Computed values

diamond (C), Ir on a lattice site, charge +1, no free-carrier scattering, 1e20 defects/cm³ | r²SCAN + T-matrix and Boltzmann transport (remark: this method missed its lab check on dopants that give free carriers) | average phonon-defect scattering rate at 4 THz 72 ns⁻¹ | average phonon-defect scattering rate at 6 THz 330 ns⁻¹ | average phonon-defect scattering rate at 8 THz 68 ns⁻¹ | average phonon-defect scattering rate at 12 THz 47 ns⁻¹ | average phonon-defect scattering rate at 16 THz 86 ns⁻¹ | average phonon-defect scattering rate at 24 THz 110 ns⁻¹
bixbyite Sc₂O₃, Na in an interstitial position | DFT-HSE06 (remark: a lower state may be missing; the carriers may be the host's own; the host's gap may be too narrow; this method missed its lab check) | ε(+1/0) − Ev 5.11 eV | Ec − ε(+1/0) 0.60 eV
amorphous-phase Ga₂O₃, O atom (bonded to 3 Ga; 3.86 Å from the defect) at interstitial H (charge +1; as a hydroxyl; nearest metals Ga at 2.4 Å, Ga at 2.5 Å, Ga at 2.6 Å, Ga at 2.7 Å and Ga at 3.2 Å) | HSE06 on r²SCAN geometries (remark: such values missed their lab check; a learned potential made the glass) | C_Q(¹⁷O) 4.63 MHz
Cu₂O(100) with a bridging OH density of 5.6 nm⁻², as a model of the native oxide on Cu, reaction Mo(MeCp)(CO)2(NO) → C8H6MoNO3* + H* (by C-H scission; Mo(MeCp)(CO)2(NO) = dicarbonyl(methylcyclopentadienyl)(nitrosyl)molybdenum), 1.43 nm² cell | r²SCAN+rVV10 | dTS(H–O) of the bond formed in the reaction 1.06 angstrom | dTS(C–Cu) of the bond formed in the reaction 1.92 angstrom | C–H separation at the saddle point for the bond that breaks 1.64 angstrom | lower bound on the imaginary frequency of the transition state 30 cm⁻¹
bcc Mo(110) / 15 atomic planes of O-terminated monoclinic MoO2(010) / bcc Mo(110) junction, listed from the bottom up, matched at 12:3:12 surface cells, strained by up to 2.8%, each crystal's close-packed rows turned from the last one's by 12° then 12° | DFT-r2SCAN (remark: an idealized interface; a layer is distorted or partly rebuilt) | interface spacing between MoO₂ and the top Mo 1.44 angstrom | closest O-Mo approach between the MoO₂ and the upper Mo 1.97 angstrom | shortest Mo-Mo distance (between the MoO2 and the upper Mo) 2.61 Å
[Cu(C₅H₇O₂)(OH)]⁻ dissolved in water, T-shaped, singlet, ligand bound by 2 carbonyl O; ligand, in any protonation state: acetylacetonate | B3LYP-D4/C-PCM with no outer waters | bond length r(O-H) at the H bearing the most positive charge 0.967 angstrom | zero-point energy (ZPE) 321.5 kJ/mol | ligancy of Cu 3
amorphous InGaZnO4, In atom (bonded to 6 O; 3.90 Å from the defect) at an O vacancy (charge 0; the missing O was bonded to 2 In and 1 Zn; nearest metals In at 1.7 Å, In at 2.0 Å, Zn at 2.6 Å, Ga at 3.4 Å and Ga at 3.7 Å) | HSE06 on r²SCAN geometries (remark: such values missed their lab check, which had only other elements; a learned potential made the glass) | C_Q(¹¹⁵In) 185 MHz
CuAu-I ordered InGaAs₂ (P-4m2), substitutional Si impurity at the In site, In and Ga in alternate (001) planes (the real alloy is mostly random), charge +1, atom: Ga with 4 As at 2.46 to 2.55 Å, 4.1 Å from the defect | DFT-r2SCAN | ground-state Bader charge of Ga 0.68 e | defect-induced change in the Bader charge on gallium 0.00 e